DFT results

With r2SCAN with half a core hole, we obtain for an O atom (neighbours Ga at 1.87 Å (which has 4 O), Zn at 1.96 Å (4 O), In at 2.04 Å (5 O)) in amorphous InGaZnO4 of low density (5.24 g/cm³) (defect-free, quenched sample 3, 1 eV broadening, energy scale calibrated to ZnO's measured peak) (remark: not checked against measurements; a learned potential made the glass) an O K-edge XAS cross section at the maximum of the sole peak of 1.22 Mb.